Calculated properties

Formula & Case & Functional & Remark & Result \\
\hline
gas-phase ion-pair formation e⁻ + PdCpH → PdH⁺ + Cp⁻ + e⁻ & - & ωB97M-V//ωB97X-D3(BJ) & not checked against measurements & thermochemical threshold at 0 K 8.67 eV \\
O vacancy near the interface of orthorhombic HfO$_2$(100) on amorphous SiO$_2$ & 3.3 Å into the amorphous SiO2 from interface 2, at a site bonded to 2 Si & TASK & one site in one model; the same calculation in HSE06 missed its lab check & effective correlation energy U (negative for negative-U behavior), charge state +1 -1.08 eV \\
amorphous InZnO_x (In/Zn = 5/1) & O atom (neighbours Zn at 1.98 Å (which has 4 O), In at 2.22 Å (5 O), In at 2.27 Å (6 O), In at 2.29 Å (5 O); 2.83 Å from the defect) at interstitial H (charge -1; as H on metal; nearest metals In at 1.7 Å, In at 2.5 Å, In at 3.1 Å, In at 3.3 Å and In at 3.4 Å) & DFT (r2SCAN) & such values missed their lab check; a learned potential made the glass; usually not the lowest form at this charge; includes a lasting rearrangement of the glass & C_Q(¹⁷O) 3.80 MHz; asymmetry η$_Q$ of the quadrupole coupling tensor 0.32 \\
ferroelectric o-phase (Pca21) ZrO$_2$ (001) layer between two grounded W (110) contacts & 8 cation planes thick, bcc W strained to fit the film, abrupt single-domain model, polarization counted from cubic fluorite, with 1/2 F added for each outermost cation at its top interface, polarized away from the top interface & r2SCAN+rVV10 & not checked against measurements & normal component of the electric field within the film (negative if directed against the polarisation) 3.3 MV/cm \\